Simulation summary

A (1 1 0)-oriented surface of ordered Sr0.75Ca0.25S (space group #123) (5.9 Å film) was studied in r²SCAN+D3(BJ)-ATM, where its CBM depth below vacuum equals 1.6 eV.
Co4Cu (space group #166) was studied in GGA-PBEsol (remark: without LO-TO splitting), where its highest optical phonon frequency at Γ equals 294 cm-1.
Within r²SCAN, a neutral Au antisite on the Pd site in YPdAuIn (space group #216) (32-atom cell) is found to have a mean outward relaxation of the nearest neighbours around the defect of 0.023 Å and a displacement d_max of the most displaced host atom of 0.040 Å.
Within HISS, the (10-10) surface of PtAs (space group P63/mmc) (6.7 Å film) (remark: doubtful: it includes the strain energy of another functional's geometry) is found to have an E_surf of 0.6 J m-2.
Substitutional Zn on the Au site in RhPt6Au (space group #123) (1 in 4) was studied in GGA-PBEsol, where its substitution energy E_sub equals -1.5 eV.
CdAt2 (space group #166) was studied in LDA (remark: without LO-TO splitting), where its highest optical phonon frequency at Γ equals 139 cm-1.
Within r²SCAN-L, substitutional Si on the Ga site in Pt2Ga2Al (space group #164) (1 in 18) is found to have an average DOS within approximately ±0.4 eV of the Fermi level of 0.199 states/eV per atom.
A (1 0 0)-oriented surface of AgCd2AlS4 (space group #121) (5.7 Å film) was studied in LDA, where its ionization potential equals 6.1 eV.
A (0 0 1)-oriented surface of Pt2Pd2Ni5 (space group #12) (11.0 Å film) was studied in HSE (remark: doubtful), where its work function φ equals 4.6 eV.
Substitutional Fe on the Pd site in a sheet of PdGeS3 (1 in 4) was studied in MGGAC (remark: doubtful), where its CBM depth below vacuum equals 5.1 eV.
A (0 1 0)-oriented surface of Pt2Cu (space group #63) (11.5 Å film) was studied in rev-vdW-DF2, where its E_surf equals 2.4 J m-2.
A neutral F self-interstitial in AgRhF4 (space group #14) (24-atom cell, from the pure elements) was studied in r²SCAN, where its formation energy equals -0.2 eV.
In the lab, SbNbO4 (stibiocolumbite, Pna21) shows a density of 5.728 g/cm³ (calculated from X-ray cell). Within HSE, SbNbO4 (space group C2/c) is found to have a crystallographic density Dx of 5.893 g/cc, a mean NN distance of 1.977 Å, a cell length a of 6.982 Å, a b-axis lattice constant of 11.21 Å, a lattice constant c of 4.953 Å and an angle β between the conventional lattice vectors a and c of 125.9 degrees.
Within SCAN+rVV10, a neutral In antisite on the Sb site (site 2 of 2) in ordered InAs0.25Sb0.75 (space group #2) (32-atom cell) is found to have an average DOS within approximately ±0.4 eV of the Fermi level of 0.475 states/eV per atom.
Within rVV10, W3VS7Te (space group #156) is found to have a cell length a of 3.256 Å and a lattice constant c of 25.29 Å.
A (1 0 0)-oriented surface of CaLa2Pt2 (space group #127) (7.9 Å film) was studied in r²SCAN, where its average DOS within approximately ±0.2 eV of the Fermi level equals 0.914 states/eV per atom.